Q: What does harmonic transition-state theory on RPBE//rev-vdW-DF2 give for the CH3C(C)O + O → CH2C(C)O + OH reaction with all species adsorbed on Mo(321)?
A: The log10 of the forward rate constant in site⁻¹ s⁻¹ at 200 °C and unit coverages is -1.3, the log10 of the forward rate constant in site⁻¹ s⁻¹ at 300 °C and unit coverages is 1.1, the log10 of the forward rate constant in site⁻¹ s⁻¹ at 400 °C and unit coverages is 2.8 and the log10 of the reverse rate coefficient in s⁻¹ per surface site at 300 °C, for unit coverages of the reacting species is 7.3.

Q: What does harmonic transition-state theory on r²SCAN+rVV10//rev-vdW-DF2 give for the H-elimination step cyclo[C(CC)CHCHCCHCH]* → cyclo[C(CC)CCHCCHCH]* + H* on an Ru(10-11) slab (remark: the same calculation in rev-vdW-DF2 missed its lab check on barriers)?
A: The log10 of the forward rate coefficient in s⁻¹ at 200 °C is 5.9, the log10 of the forward rate coefficient in s⁻¹ at 300 °C is 7.2, the log10 of the forward rate coefficient in s⁻¹ at 400 °C is 8.2 and the log10 of the reverse rate coefficient in s⁻¹ per surface site at 300 °C, for unit coverages of the reacting species is 6.8.